Simulation summary

PBEsol gives an isolated Au adatom at the B-type step (triangular microfacet) on Hf(0001) a distance to the nearest Hf atom (at the step's foot) of 2.72 Å and a magnitude of its Hirshfeld spin moment (at the step's foot) of 0.00 μB.